Task: estimate the DFT-HSE06 result for KMnF3 in I4/mcm.
Answer: theoretical minimum direct band gap 5.31 eV

Task: estimate the r2SCAN+rVV10 result for TlSb2AsTe2 in P-3m1.
Answer: enthalpy of formation -0.11 eV/atom